Simulation summary

Compound	Method	Remark	n-type Schottky barrier height [eV]	p-type Schottky barrier height [eV]
Ba/InGaAs2(001)	r²SCAN with HSE06 band edges	this method failed a lab check: a barrier's change between two contacts on one III–V crystal; this method failed a lab check: a barrier's change between two nitrides or other such compounds on Si or Ge	-0.06	0.58
YSb on CdSe(0001)	r²SCAN with HSE06 band edges	this method failed a lab check: a barrier's change between two contacts on one III–V crystal; this method failed a lab check: a barrier's change between two nitrides or other such compounds on Si or Ge	-0.20	1.62